We ran DFT-PBEsol on ordered NiGe₀.₅Si₀.₅ (Pmn2₁) and found that its N(E) within ~0.2 eV of E_F is 0.280 states/eV per atom.